r²SCAN+SOC run on tetragonal CuBaSi (#129), (100) surface plane, d_slab = 8.3 Å finished: work function = 2.78 eV
DFT-PBEsol run on hexagonal Zr₄C₂SbS (#187), (112̄0) surface plane, d_slab = 8.5 Å finished: work function = 3.63 eV
BEEF-vdW run on FeCo4Ni8 (C2/m), (100) surface, 11.6 Å film finished: work function = 4.70 eV
DFT (LDA) run on monoclinic Sn₂Ti₂SSe₇ (#8), free-standing 2D crystal, 2-layer stack (remark: doubtful) finished: work function = 6.00 eV